DFT results

DFT-PBEsol run on amorphous SiO2 surface with 4.1 OH groups per nm², band of the Si-O stretch of O bonded to Mo and Si (mixed with the antisymmetric Mo-O stretch of O bonded to Mo and Si; one mode per cell) at the reacting site after the step O-H* + O-MoOCl3* → (O)2MoOCl2* + HCl (earlier: MoOCl4 binds at O-H and loses Cl as HCl), 1.5 nm² cell (remark: not checked against measurements; one small patch, and a learned potential made the glass; another conformer than in r2SCAN+rVV10; the product may have lower forms) finished: infrared band strength per cell for out-of-plane polarisation = 13 km/mol